Compound	Symmetry	Method	Reflectivity at 450 nm [%]	Reflectivity at 550 nm [%]	Reflectivity at 633 nm [%]	Reflectivity at 650 nm [%]
Ba3Pd3Zn8	Immm, No. 71	r2SCAN meta-GGA	49	53	60	62
La3MgBi5	P63/mcm	r2SCAN+rVV10	50	50	50	50
Zr3Rh2Ir	Cmmm, No. 65	r2SCAN meta-GGA	35	37	55	56
Sc6Au5	Immm, No. 71	r2SCAN meta-GGA	32	35	53	55
Mg5InGa6	Immm, No. 71	r2SCAN meta-GGA	82	82	82	82
Zr6ZnC4	Cmcm, No. 63	r2SCAN meta-GGA	42	41	42	43
Y6Sb5Se	C2/m, No. 12	r2SCAN+rVV10	37	38	38	38
Tb3Ni6Al2	Im-3m, No. 229	r2SCAN meta-GGA	51	65	71	69
TiNi4Pt3	I4/mmm, No. 139	r2SCAN meta-GGA	67	65	67	67
Ti4Ni15Sb	P4/mmm, No. 123	r2SCAN meta-GGA	66	63	66	67
Y3MgAl8	P3m1, No. 156	r2SCAN meta-GGA	62	62	60	60
Sc2Pd3Si	P63/mmc, No. 194	r2SCAN meta-GGA	54	55	59	59
La2Rh4Sn3As	P-4m2, No. 115	r2SCAN meta-GGA	43	47	48	46
Ti2AgN	R-3m, No. 166	r2SCAN meta-GGA	50	49	45	45
Ti3WNi2	P4/mmm	r2SCAN meta-GGA	54	53	57	57
BaRh2Sn2	Fddd, No. 70	r2SCAN meta-GGA	41	41	43	44